Computed values

compound & symmetry & theory & remark & result \\
\hline
Fm-3m Cu(111) on P212121 GeF2(101) & - & r2SCAN+rVV10 & this method failed a lab check: work of separation & W$_{sep}$ 0.666 J m⁻² \\
Rh (111) on top of MgAl$_{2}$O$_{4}$ (001) & - & r2SCAN+rVV10 & this method failed a lab check: a work of adhesion's change between two substrates & W$_{sep}$ 1.00 J m⁻²; effective work of adhesion min(W$_{sep}$, 2γ_metal) 0.998 J m⁻²; Young contact angle θ$_{Y}$ 129 ° \\
film of FeNi$_{3}$ (100) (Pm-3m) on InI (010) (Cmcm) & - & r2SCAN+rVV10 & this method failed a lab check: work of separation & W$_{sep}$ 1.42 J m⁻² \\
P63/mmc La(0001) on P63mc ZnO(0001)B, fit 2 & - & r2SCAN+rVV10 with HSE06 band edges & this method failed a lab check: a barrier's change between two metals on one substrate & n-type Schottky barrier height -0.438 eV; p-type Schottky barrier height 2.96 eV \\
film of ScNi$_{2}$ (111) (Fd-3m) on IrSi (101) (Pnma) & - & r2SCAN+rVV10 & - & W$_{sep}$ 4.13 J m⁻²; closest atomic contact across the interface 2.14 Å; contact potential -0.468 eV \\
film of AcH$_{2}$ (110) (Fm-3m) on KZnF$_{3}$ (110) (Pm-3m) & - & r2SCAN+rVV10 & this method failed a lab check: work of separation & W$_{sep}$ 0.908 J m⁻² \\
GaAs$_{1-x}$Sb$_{x}$ (x = 0.4375)/AlP heterojunction on a (110) GaAs substrate & - & HSE06 with spin–orbit coupling & - & electron barrier from GaAs$_{0.5625}$Sb$_{0.4375}$ into AlP -0.255 eV; hole barrier from GaAs$_{0.5625}$Sb$_{0.4375}$ into AlP 1.55 eV; calculated bandgap of GaAs$_{0.5625}$Sb$_{0.4375}$ 0.752 eV; calculated bandgap of AlP 2.05 eV \\
P63/mmc Hf(10-11) on Cm B4C(010) & - & r2SCAN+rVV10 with HSE06 band edges & this method failed a lab check: a barrier's change between two metals on one substrate & n-type Schottky barrier height 2.22 eV; p-type Schottky barrier height 1.57 eV \\
Ta(110) on Sr2TiO4(001) (K2NiF4 structure) & - & r2SCAN+rVV10 & - & metal–substrate distance 2.31 Å \\
ZrReSi & P4$_{1}$22, no. 91 & r2SCAN & - & atomic volume 16.2 A^3/atom \\
Zr$_{3}$Mg electrode on a-SiO$_{2}$ & - & r2SCAN & a learned potential made the glass & effective work function 3.40 eV; work function of the separated electrode 3.32 eV; W$_{sep}$ (unrelaxed) 1.73 J m⁻² \\
Pnma IrGe(001) on Fm-3m CaO(100) & - & r2SCAN+rVV10 & this method failed a lab check: work of separation & W$_{sep}$ 1.14 J m⁻² \\